formula, symmetry, case, method, average distance from each atom to its closest neighbor [Å], slab thickness between the outermost nuclei [Å], shortest interatomic distance [Å]
TiMoP₂, "Imm2, orthorhombic", "(010) facet, 4.9 Å thick film", r2SCAN, 2.386, 3.339, 2.320
CsCl, "Pm3̄m, cubic", "(110) facet, 8.4 Å thick film", LDA, 3.413, 5.555, 3.410